DFT results

NiAu4 (space group I4/m), (110) surface, 8.9 Å film
functional: mBEEF
E_vac − EF: 5.29 eV

ScZrN2 (space group R-3m, rhombohedral)
functional: HISS
average DOS within approximately ±0.4 eV of the Fermi level: 0.177 states/eV per atom

HfPd2In (space group P4/mmm, tetragonal), Mg substitutional on In (MgIn), 1 in every 8, with +1.6% equibiaxial strain parallel to (001) in the ordered crystal's frame
functional: r2SCAN
average DOS within approximately ±0.4 eV of the Fermi level: 0.491 states/eV per atom

CsUAuTe3 (space group Cmcm, orthorhombic), (110) facet, 4.2 Å slab
functional: LDA
magnetic moment per atom: 0.33 μB per atom